DFT results

tetragonal AgRh$_2$Zn$_3$ (P4/mmm); AM05; atomic volume 13.8 Å3/atom
cubic InMgSc$_2$ (Fm$\bar{3}$m); MS-PBEl; enthalpy of formation -0.34 eV/atom
orthorhombic BeSeTeZn (Pmm2), +2.4% [001] uniaxial strain; r²SCAN; average κ$_L$ at 300 K 17.29 W m⁻¹ K⁻¹; direction-averaged lattice contribution to the thermal conductivity at 300 K with every element isotopically pure 18.62 W m⁻¹ K⁻¹
rhombohedral AlNZr$_2$ (R$\bar{3}$m); LDA; atomic volume 15.8 Å3/atom